Cs3TmF6 [P-1] | DFT-r2SCAN (remark: 4f levels left out) | energy above hull (E_hull): 0.0 meV atom⁻¹ | theoretical density: 4.86 g cm⁻³
rhombohedral Y₈As₃Te₄Se [R3̄m, no. 166] | r2SCAN+rVV10 | N_4d(EF) of Y in states/(eV·Y atom): 0.55 | N_4s(EF) of As in states/(eV·As atom): 0.005 | N_4p(EF) of As in states/(eV·As atom): 0.053 | N_5s(EF) of Te in states/(eV·Te atom): 0.004 | N_5p(EF) of Te in states/(eV·Te atom): 0.073 | N_4p(EF) of Se in states/(eV·Se atom): 0.045